Simulation summary

dielectric-dependent range-separated hybrid r2SCAN predicts that an adatom of Sb on free-standing monolayer 1T-ZrSe2 (remark: depends on the cell's size; such values missed their lab check) has a transition level above valence band (0/-1) of 1.42 eV, a transition level below conduction band (0/-1) of 0.40 eV and a transition level relative to the vacuum level (0/-1) of -5.08 eV.
HSE06 on r2SCAN geometries gives an In atom (with a share of the trapped electrons; neighbours O at 2.12, 2.17, 2.20 and 2.25 Å; nearest metal In at 2.87 Å; 2.12 Å from the defect) at an O vacancy holding one H (charge -1; as H on metal; the missing O was bonded to 3 In; nearest metals In at 2.1 Å, In at 2.1 Å, In at 2.2 Å, Ga at 3.3 Å and In at 3.3 Å) in amorphous phase of In-Ga-Zn-O with 2:1:2 cation stoichiometry (remark: such values missed their lab check, which had only other elements; a learned potential made the glass; metals trap two of the electrons, and in HSE06 such forms are almost never as stable as charge +1) a quadrupole coupling C_Q of ¹¹⁵In of -203 MHz and a field-gradient asymmetry η of 0.54.
HSE06 on r2SCAN geometries gives a Ga atom (bonded to 4 O; 2.45 Å from the defect) at interstitial H (charge -1; as H on metal; nearest metals In at 1.7 Å, Ga at 2.5 Å, Ga at 2.6 Å, Ga at 3.3 Å and Ga at 3.3 Å) in amorphous phase of In-Ga-Zn-O with 2:2:1 cation stoichiometry (remark: such values missed their lab check; a learned potential made the glass; the structure isn't a minimum in HSE06; usually not the lowest form at this charge) a quadrupole coupling C_Q of ⁷¹Ga of -26.0 MHz.
PBEsol on r2SCAN+rVV10 geometries predicts that a vacuum-separated ZrO2 (011) slab containing 8 cation planes and constructed from the non-centrosymmetric orthorhombic structure (space group Pca2_1) (polar axis [001], adsorbates: Cl⁻ (positive face) and H⁺ (negative face), 1 each per 38 Å²) (remark: not checked against measurements) has a surface energy (mean of both faces, relative to the crystal and free HCl at 0 K) of 0.97 J/m², an energy relative to the bulk monoclinic (P21/c) phase and free HCl at 0 K of 339.9 meV per cation and an energy of the crystal that it was cut from relative to the bulk monoclinic (P21/c) phase of 52.3 meV per cation.
transition-state theory on rev-vdW-DF2//r2SCAN+rVV10 gives the reaction Ru(chd)(CO)3 → Ru(CO)3* + chd* (Ru(chd)(CO)3 = tricarbonyl(1,3-cyclohexadiene)ruthenium) on clean Cu(111) surface (surface cell area 0.88 nm², p = 10 Pa) (remark: this method missed its lab check on sticking probabilities; a lower path may exist; a lower, reacted state exists; crowded by its periodic images; the product can fall back, so it assumes a further step that takes 1 s) a log10 of the net rate per site in s⁻¹, ignoring competing reactions (150 °C) of 0.5, a log10 of the net rate per site in s⁻¹, ignoring competing reactions (250 °C) of -2.1, a log10 of the net rate per site in s⁻¹, ignoring competing reactions (350 °C) of -3.8 and a log10 of the net rate per site in s⁻¹, ignoring competing reactions (450 °C) of -5.0.
r2SCAN+rVV10 gives N substitutional at the S site of freestanding single-layer 1T-HfS2 (remark: a shallow level, mostly set by the cell's size; depends on the cell's size; such values missed their lab check) a transition level above valence band (0/-1) of 0.20 eV, a transition level below conduction band (0/-1) of 1.42 eV and a transition level relative to the vacuum level (0/-1) of -6.50 eV.
transition-state theory on ωB97M-V//r2SCAN+rVV10 gives the reaction O-[C3H9Si]* + Hf(NMe2)4 → O-Hf(NMe2)3* + [C3H9Si]NMe2 (Hf(NMe2)4 = tetrakis(dimethylamido)hafnium) at a full inhibitor layer of (dimethylamino)trimethylsilane (bound by SiMe3(NMe2) + H* → SiC3H9* + C2H7N; 2.7 per nm²), less one molecule per cell, on OH-terminated amorphous Al2O3 (7.2 OH nm⁻²) (surface cell area 1.11 nm², p = 10 Pa) (remark: not checked against measurements; one patch of a glass that a learned potential made; the slab has a lower form; with estimated vibrations) a log10 of the net rate per site in s⁻¹, ignoring competing reactions (150 °C) of -5.5, a log10 of the net rate per site in s⁻¹, ignoring competing reactions (250 °C) of -5.7 and a log10 of the net rate per site in s⁻¹, ignoring competing reactions (350 °C) of -5.8.
transition-state theory on r2SCAN+rVV10 predicts that the reaction Zr-O + H2O → Zr-OH + H-O of one molecule with one Zr-O bond in glassy ZrSiO4 (for cleavage of one 2.07 Å bond selected for a low transition-state energy, where the attacked Zr has 5 O neighbors and the departing O has 3 Zr neighbors, with angles of 99° and 155° to the bond at that O) (remark: not checked against measurements; a learned potential made the glass; other bonds change too; the search is unsure in glasses with a metal; the attacked bond doesn't fully break; no tunnelling or back reaction) has a log10 of the rate constant in s⁻¹ (once the molecule is beside the bond, 400 °C) of 10.8, a log10 of the rate per bond in s⁻¹ (in equilibrium with the gas at 1 bar, 400 °C) of 10.8, a log10 of the rate constant in s⁻¹ (once the molecule is beside the bond, 900 °C) of 11.9 and a log10 of the rate per bond in s⁻¹ (in equilibrium with the gas at 1 bar, 900 °C) of 9.0.